At the r²SCAN level, A15 V3Ir shows an energy below which phonons contribute half of the electrical resistivity at 77 K of 23 meV.
According to r²SCAN, hexagonal YZn5 in P6/mmm has an energy below which phonons contribute half of the electrical resistivity at 77 K of 11 meV.
At the r²SCAN level, hexagonal WAl5 in P6322 shows an energy below which phonons contribute half of the electrical resistivity at 77 K of 17 meV.
At the r²SCAN level, orthorhombic Sc5AsSe4 in Immm shows an energy below which phonons contribute half of the electrical resistivity at 77 K of 13 meV.
According to r²SCAN, tetragonal La5AsTe4 in I4/mmm has an energy below which phonons contribute half of the electrical resistivity at 77 K of 9.6 meV.
At the PBEsol + spin-orbit coupling level, PdSbSe in P213 shows an energy below which phonons contribute half of the electrical resistivity at 77 K of 11 meV.
At the r²SCAN level, BaIrP in P213 shows an energy below which phonons contribute half of the electrical resistivity at 77 K of 11 meV.
At the PBEsol + spin-orbit coupling level, Hf6NiSb2 in P-62m shows an energy below which phonons contribute half of the electrical resistivity at 77 K of 11 meV.
According to r²SCAN, γ′-Cu3Al has an energy below which phonons contribute half of the electrical resistivity at 77 K of 16 meV.
According to r²SCAN, B19 MoIr in Pmma has an energy below which phonons contribute half of the electrical resistivity at 77 K of 19 meV.
According to r²SCAN, monoclinic TiGeSi in C2/c has an energy below which phonons contribute half of the electrical resistivity at 77 K of 20 meV.
At the r²SCAN level, orthorhombic DyPtGa in Pnma shows an energy below which phonons contribute half of the electrical resistivity at 77 K of 9.2 meV.